At the r²SCAN+rVV10 level, ScAsTe (Pnma) shows a formation energy of -1.1 eV per atom.
At the DFT (r2SCAN) level, ScZr7 (Immm) shows a formation energy of 0.0 eV per atom.
According to DFT (r2SCAN), CuZn₂AlS₄ (I4̄) has a formation energy of -1.0 eV per atom.
At the DFT (r2SCAN) level, ZrRuSi (P-62m) shows a formation energy of -1.0 eV per atom.
At the DFT (r2SCAN) level, CuIn₅Te₈ (C2) shows a formation energy of -0.4 eV per atom.
According to DFT (r2SCAN), K₂Na₅ (C2/c) has a formation energy of 0.0 eV per atom.
According to DFT (r2SCAN), MgPtF₆ (R3̄) has a formation energy of -2.4 eV per atom.
According to r²SCAN+rVV10, Hg₃Cd₈ReTe₁₂ (P1) has a formation energy of -0.2 eV per atom.
At the DFT (PBEsol) level, VMoC (P3m1) shows a formation energy of -0.4 eV per atom.
According to r²SCAN+rVV10, chalcopyrite GaAlAs₂ (I4̄2d) has a formation energy of -0.5 eV per atom.
At the r²SCANh level, B₁₆BiAs₈P₇ (I4̄) shows a formation energy of -0.2 eV per atom.
According to r²SCAN+rVV10, Au(SO₃)Br (P1̄) has a formation energy of -0.6 eV per atom.
At the r²SCANh level, Cd₈Ga₈BiP₇S₈ (P1) shows a formation energy of -0.6 eV per atom.
According to r²SCAN+rVV10, BiPd₂Te₂ (P6₃/mmc) has a formation energy of -0.3 eV per atom.
At the DFT (r2SCAN) level, KBaIr (P4/nmm) shows a formation energy of 0.4 eV per atom.
At the DFT (r2SCAN) level, ScZrMnCo₃ (R3m) shows a formation energy of -0.3 eV per atom.
At the r²SCAN+rVV10 level, BaMg12 (I4/mmm) shows a formation energy of 0.0 eV per atom.
At the DFT (r2SCAN) level, TiTa₂W₂Cu₂ (I4/mmm) shows a formation energy of 0.2 eV per atom.
At the r²SCAN+rVV10 level, Zr5Te8 (R-3m) shows a formation energy of -1.0 eV per atom.
According to r²SCAN+rVV10, Sc₆SbS₄ (Cmcm) has a formation energy of -1.8 eV per atom.
At the r²SCAN+rVV10 level, Li₂AgSn₂ (I4₁/amd) shows a formation energy of -0.3 eV per atom.
At the DFT (r2SCAN) level, YNbN2 (P63/mmc) shows a formation energy of -1.6 eV per atom.
According to DFT (r2SCAN), SnRe2O8 (P-3m1) has a formation energy of -1.6 eV per atom.
According to DFT (r2SCAN), PrNiSn₂ (Cmcm) has a formation energy of -0.7 eV per atom.
At the hybrid DFT (HSE06) level, Ba₂CoO₄ (Pnma) shows a formation energy of -2.1 eV per atom.
According to DFT (r2SCAN), Cu₁₆Fe₈Si₇PSe₃₂ (C2) has a formation energy of -0.3 eV per atom.
At the DFT (r2SCAN) level, Be₂GeSiP₄ (I4̄) shows a formation energy of -0.4 eV per atom.
At the HSE06+D3 level, Bi2WO4(TeO3)2 (C2/c) shows a formation energy of -1.4 eV per atom.
At the DFT (r2SCAN) level, Cr₂Co₂₁B₆ (Fm3̄m) shows a formation energy of -0.1 eV per atom.
At the r²SCAN+rVV10 level, AgGe₂Te₃ (P1̄) shows a formation energy of 0.0 eV per atom.
At the DFT (r2SCAN) level, TaNb₂C₂ (Immm) shows a formation energy of -0.6 eV per atom.
According to DFT (r2SCAN), thorium tellurite (Th(TeO₃)₂) (P2₁/c) has a formation energy of -2.1 eV per atom.